First-principles data

## OH-terminated α-cristobalite SiO2(101) bearing 4.9 single Si–OH groups per square nanometer, adsorbed product of the step O-SiH2Me* + O3 → O-SiHMe(OOOH)* (earlier: SiH3Me binds at O-H and loses H as H2), coverage 0.61 per nm²
r2SCAN on r2SCAN+rVV10 geometries results
remark: the product may have lower forms
ΔE_vac (adsorbate-covered minus adsorbate-free surface): 0.15 eV

## H-terminated Si0.5Ge0.5(100)-(2×1) (one H per dimer atom), adsorbed product of the step Si-H* + Si2Cl6 → Si-Si(SiCl3)Cl2* + HCl (SiCl3 = trichlorosilyl), coverage 0.82 per nm²
r2SCAN on r2SCAN+rVV10 geometries results
remark: one random arrangement of the alloy; the product may have lower forms
ΔE_vac (adsorbate-covered minus adsorbate-free surface): 0.29 eV

## fluorinated (-111) face of monoclinic-phase HfO2 carrying 18.3 fluorine atoms per square nanometer, intact adsorbed Si2H6, coverage 0.76 per nm²
r2SCAN on r2SCAN+rVV10 geometries results
remark: the surface is metastable, as it has a lower form
ΔE_vac (adsorbate-covered minus adsorbate-free surface): -0.46 eV

## hydroxylated monoclinic ZrO2(-111), with 4.5 bridging OH per nm², reacted SOCl2 (split into OS (on O and Zr), HCl (with H from the slab, on Zr) and Cl (on Zr)), coverage 0.75 per nm²
r2SCAN on r2SCAN+rVV10 geometries results
remark: other products may be lower
ΔE_vac (adsorbate-covered minus adsorbate-free surface): 0.71 eV